Within LDA (VWN), CrOCl (chromium(III) oxychloride) (P2/c) is found to have a net magnetization of 0.00 μB/atom. Within WC, Ca2ZrRuO6 (C2/m) is found to have a net magnetization of 0.20 μB/atom. La2TiGaO6 (P4/mmm) (at 10 GPa) was studied in HSE06 hybrid DFT, where its net magnetization equals 0.09 μB/atom. Within DFT-LDA, VMoS2Se2 (P-6m2) (at 1.5 GPa) is found to have a net magnetization of 0.00 μB/atom.